formula	space group	system	functional	remark	specific surface energy [J/m²]
CaAl2Te4	I422	(100) surface, 16.0 Å film	DFT (r2SCAN)	-	0.15
CaZnPb	P63mc	(11-20) surface, 11.8 Å film	DFT (LDA)	doubtful: it includes the strain energy of another functional's geometry	0.92
hexagonal Ca3MnGa3Ge2(10-10) slab	P-62m	18.1 Å thick film	MACE-MPA-0 (machine-learned potential)	-	0.83
Lu2Cu2In	P4/mbm	(100) surface, 7.2 Å film	PET-OMat-S (machine-learned potential)	-	1.19
MgZnS2	Pnma	(010) surface, 9.1 Å film	HISS	doubtful: it includes the strain energy of another functional's geometry	0.70
trigonal Zr2CuZn6(0001) slab	P-3m1	11.0 Å thick film	r²SCAN+SOC	-	1.33
trigonal CdHgZnTe3(11-20) slab	P3m1	6.7 Å thick film	DFT-PBEsol	-	0.25
Sc3CoAl3Sn2	P-62m	(10-10) surface, 6.0 Å film	DFT (LDA)	doubtful: it includes the strain energy of another functional's geometry	1.31
tetragonal ScCo2BSi(100) slab	I4mm	5.4 Å thick film	PET-OMat-S (machine-learned potential)	-	2.38
rhombohedral Pd5Ni(10-10) slab	R32	5.4 Å thick film	MACE-MPA-0 (machine-learned potential)	-	1.59
orthorhombic Rb2SbF5 (rubidium pentafluoroantimonate(III))	Cmcm	(001) face, 16.9 Å thick film	DFT (LDA)	doubtful: it includes the strain energy of another functional's geometry	0.34
hexagonal Y3Rh2Au3(10-10) slab	P-62m	12.3 Å thick film	DFT-PBEsol	-	1.61
BaCa2Br6	P-31m	(11-20) surface, 11.0 Å film	WC	doubtful: it includes the strain energy of another functional's geometry	0.26
α-cristobalite germanium oxide(001) slab	P41212	9.0 Å thick film	MACE-MPA-0+D3(BJ) (machine-learned potential)	-	1.51
tetragonal La4AgAl(110) slab	P4/mmm	10.9 Å thick film	r²SCAN+SOC	-	0.75
tetragonal BeZnGe2As4(100) slab	I-42m	8.3 Å thick film	HISS	doubtful: it includes the strain energy of another functional's geometry	1.19
Ag4Cu	I4/m	(110) surface, 13.4 Å film	r²SCAN+SOC	doubtful: it includes the strain energy of another functional's geometry	1.14
tetragonal Cs5AuBr4(110) slab	I4/mmm	14.4 Å thick film	DFT (r2SCAN)	-	0.10
Cr2B	I4/mcm	(100) surface, 10.2 Å film	PET-OMat-S (machine-learned potential)	-	4.12
hexagonal CrRh2(10-10) slab	P63/mmc	6.9 Å thick film	DFT-PBEsol	doubtful	2.89
trigonal BaMgBiH(11-20) slab	P3m1	9.6 Å thick film	HISS	doubtful: it includes the strain energy of another functional's geometry	0.57
AgAl3	P4/nmm	(100) surface, 5.7 Å film	DFT (r2SCAN)	-	0.83
Ta2MoN3	Pmc21	(110) surface, 8.2 Å film	PET-MAD-S 1.6 (machine-learned potential)	-	2.46
monoclinic Au4Cu2Zn3(010) slab	C2/m	7.6 Å thick film	PET-MAD-S 1.6 (machine-learned potential)	-	1.22